Simulation summary

Task: estimate the DFT-PBEsol result for AgCdAsS₄ (I4̄, No. 82) (remark: doubtful).
Answer: mean electronic relative permittivity 8.415 and long-wavelength refractive index (mean over directions) 2.901

Task: estimate the DFT-r2SCAN result for TiNiCuZn (F4̄3m, No. 216).
Answer: electron-phonon coupling constant λ 0.591 and electrons' mean free path at 300 K 2.354 nm

Q: What does DFT-r2SCAN give for SrAcGaO₄ (I4mm, No. 107)?
A: The formation energy is -2.98 eV/atom.

Q: What does DFT-r2SCAN give for ordered GaAs₀.₇₅Sb₀.₂₅ (Amm2, No. 38) (lattice parameters set to In₄As₃Sb values)?
A: The mean distance to the nearest neighbour is 2.652 Å and the mean distance from the Ga site to its 4 nearest neighbours is 2.697 Å.